First-principles data

When the Al(111)/wz-ZnO(0001)/Al(111) heterostructure under short-circuit conditions (8 cation planes thick, fcc Al strained to fit the film, single domain) is calculated with LDA on r²SCAN+rVV10 geometries (remark: not checked against measurements; an electrode reconstructed; an interface reacted; sensitive to the k-mesh; carriers spilled into the film in r2SCAN+rVV10, so barriers and fields reflect a pinned band edge, not the interface), the out-of-plane electric field in the film (negative if it opposes the polarization) is 0.1 MV/cm.

We ran r²SCAN+rVV10 on a polar tetragonal (P4mm) KNbO3(001) slab between the (001) faces of two short-circuited aluminum electrodes (16 cation planes thick, ending in NbO2 below and KO above, fcc Al strained to fit the film, abrupt single-domain model, polarized away from the top interface) (remark: not checked against measurements; an electrode reconstructed; sensitive to the k-mesh; carriers spilled into the film in r2SCAN+rVV10, so barriers and fields reflect a pinned band edge, not the interface) and found that its out-of-plane electric field in the film (negative if it opposes the polarization) is -1.3 MV/cm.

We ran PBEsol on r²SCAN+rVV10 geometries on a shorted capacitor of polar (Pca21) Hf0.5Zr0.5O2 (001) between Ti-ended TiN(111) electrodes (8 cation planes thick, ordered alloy, rock-salt TiN strained to fit the film, abrupt single-domain model, polarization counted from cubic fluorite) (remark: not checked against measurements; the film became distorted at an interface) and found that its out-of-plane electric field in the film (negative if it opposes the polarization) is -1.5 MV/cm.

We ran r²SCAN+rVV10 on the Pd(111)/wz-Al0.67Sc0.33N(0001)/Pd(111) heterostructure under short-circuit conditions (sharp-interface monodomain model, 8 cation planes, ordered supercell with zigzag minority-cation chains, Pd (fcc, Fm-3m) strained to the film's in-plane cell) (remark: not checked against measurements) and found that its out-of-plane electric field in the film (negative if it opposes the polarization) is -1.6 MV/cm.

We ran r²SCAN+rVV10 on a short-circuited VN(111)/AlN(0001)/VN(111) capacitor with a wurtzite film and V-terminated electrodes (single-domain slab with 8 cation planes, VN in the NaCl structure strained to fit it, atomically abrupt interfaces) (remark: not checked against measurements; the electrode is strained by up to 5.6%; an electrode reconstructed) and found that its out-of-plane electric field in the film (negative if it opposes the polarization) is 7.8 MV/cm.

We ran r²SCAN+rVV10 on a shorted capacitor of wurtzite Ga0.67Sc0.33N (0001) between N-ended TaN(111) electrodes (8 cation planes thick, ordered alloy with zigzag chains of the rarer cation, rock-salt TaN strained to fit the film, abrupt single-domain model) (remark: not checked against measurements; the electrode is strained by up to 6.5%; an electrode reconstructed) and found that its out-of-plane electric field in the film (negative if it opposes the polarization) is -1.8 MV/cm.

We ran RPBE on r²SCAN+rVV10 geometries on a zero-bias junction of FE HfO2(001) (Pca2_1) with Ti-terminated TiN(111) on both sides (6-cation-layer film, NaCl-type TiN coherently strained to it, single domain, atomically abrupt interfaces, cubic fluorite as the polarization reference) (remark: not checked against measurements; the film is so thin that its interfaces distort its middle) and found that its out-of-plane electric field in the film (negative if it opposes the polarization) is 0.7 MV/cm.

We ran RPBE on r²SCAN+rVV10 geometries on an MFM capacitor at V = 0 (film: Pca21 Hf0.5Zr0.5O2 (001), both electrodes: W (111)) (single-domain cation-ordered film of 8 cation layers, sharp interfaces, bcc W electrodes strained to the film lattice, P relative to cubic fluorite) (remark: not checked against measurements; the electrode is strained by up to 6.7%) and found that its out-of-plane electric field in the film (negative if it opposes the polarization) is 3.4 MV/cm.

We ran r²SCAN+rVV10 on a shorted capacitor of tetragonal (P4mm) PbTiO3 (001) between Pt(001) electrodes (17 cation planes thick, ending in PbO, at -2% biaxial strain, fcc Pt strained to fit the film, abrupt single-domain model) (remark: not checked against measurements) and found that its out-of-plane electric field in the film (negative if it opposes the polarization) is -1.9 MV/cm.

We ran LDA on r²SCAN+rVV10 geometries on a shorted capacitor of polar (Pca21) Hf0.5Zr0.5O2 (111) between Au(111) electrodes (6 cation planes thick, ordered alloy, fcc Au strained to fit the film, abrupt single-domain model, polarization counted from cubic fluorite) (remark: not checked against measurements; the electrode is strained by up to 7.2%; an electrode reconstructed) and found that its out-of-plane electric field in the film (negative if it opposes the polarization) is -2.3 MV/cm.

When a shorted capacitor of tetragonal (P4mm) BaTiO3 (001) between Ir(001) electrodes (17 cation planes thick, ending in BaO, fcc Ir strained to fit the film, abrupt single-domain model) is calculated with r²SCAN+rVV10 (remark: not checked against measurements; carriers spilled into the film in r2SCAN+rVV10, so barriers and fields reflect a pinned band edge, not the interface), the out-of-plane electric field in the film (negative if it opposes the polarization) is 3.3 MV/cm.

When FE BaTiO3 (tetragonal, P4mm, (001) orientation) between the Ru-terminated faces of two RuAl(001) electrodes shorted together (16 cation planes thick, ending in TiO2 below and BaO above, CsCl-type RuAl strained to fit the film, abrupt single-domain model, polarized toward the top interface) is calculated with r²SCAN+rVV10 (remark: not checked against measurements; the electrode is strained by up to 5.9%; carriers spilled into the film in r2SCAN+rVV10, so barriers and fields reflect a pinned band edge, not the interface), the out-of-plane electric field in the film (negative if it opposes the polarization) is -2.5 MV/cm.

When a shorted TiC/KNbO3/TiC ferroelectric capacitor (tetragonal P4mm film, all layers (001)-oriented) (16 cation planes thick, ending in NbO2 below and KO above, rock-salt TiC strained to fit the film, abrupt single-domain model, polarized toward the top interface) is calculated with LDA on r²SCAN+rVV10 geometries (remark: not checked against measurements; the electrode is strained by up to 8.1%; sensitive to the k-mesh; carriers spilled into the film in r2SCAN+rVV10, so barriers and fields reflect a pinned band edge, not the interface), the out-of-plane electric field in the film (negative if it opposes the polarization) is -1.8 MV/cm.

When a shorted capacitor of wurtzite Al0.67Sc0.33N (0001) between Al(111) electrodes (8 cation planes thick, ordered alloy with zigzag chains of the rarer cation, fcc Al strained to fit the film, abrupt single-domain model, with 1 N added for each outermost cation at its top interface, polarized away from the top interface) is calculated with RPBE on r²SCAN+rVV10 geometries (remark: not checked against measurements; an electrode reconstructed), the out-of-plane electric field in the film (negative if it opposes the polarization) is -2.7 MV/cm.

We ran PBEsol on r²SCAN+rVV10 geometries on the Ag(111)/wz-GaN(0001)/Ag(111) heterostructure under short-circuit conditions (thickness = 8 cation planes, misfit strain applied to the fcc Ag electrodes, abrupt interfaces and a single domain assumed) (remark: not checked against measurements) and found that its out-of-plane electric field in the film (negative if it opposes the polarization) is -4.4 MV/cm.

When ferroelectric orthorhombic (Pca2_1) Hf0.5Zr0.5O2(111) sandwiched between short-circuited Si-terminated CoSi2(111) electrodes (thickness 6 cation planes, ordered alloy, CoSi2 (fluorite structure) strained to the film, abrupt single-domain model, P relative to cubic fluorite) is calculated with LDA on r²SCAN+rVV10 geometries (remark: not checked against measurements), the out-of-plane electric field in the film (negative if it opposes the polarization) is 0.3 MV/cm.